Calculated properties

Task: estimate the HSE06 hybrid DFT result for RbCdBiBr2Cl4 in C2.
Answer: density 3.639 g/cm³, mean distance to the nearest neighbour 2.770 Å, lattice constant a 7.184 Å, lattice constant b 12.22 Å, lattice constant c 7.375 Å and β of the conventional cell 92.78 °